HSE06 predicts that an adatom of Cl on free-standing monolayer WS2 (2H) under 2% biaxial compression (remark: such sites, shapes and spins missed their lab check) has a height of the Cl atom above the outermost atomic plane (q = 0) of 2.46 Å, a Bader charge on Cl (q = 0) of -0.30 e, a total spin magnetisation (q = -1) of 0.0 μB, a distance from Cl to the nearest S atom, charge state q = -1 of 3.08 Å, a height of the Cl atom above the outermost atomic plane (q = -1) of 2.52 Å and a Bader charge on Cl (q = -1) of -0.74 e.